orthorhombic Sb2Se3 (Pnma), (100) biaxial strain, ε = -0.75% | PBE+D3(BJ) | energy relative to the unstrained cell: 0.823 meV/atom | mean in-plane stress, positive in tension: -0.639 GPa
orthorhombic ordered In0.25Al0.75Sb (Pmm2), (100) biaxial strain, ε = -2.25% | PBE+D3(BJ) | energy relative to the unstrained cell: 10.16 meV/atom | mean in-plane stress, positive in tension: -2.377 GPa